Computed values

CAM-B3LYP run on GaCrSe3 (P2_1/m), FM state finished: highest spin magnetic moment among all atomic sites = 3.116 Bohr magnetons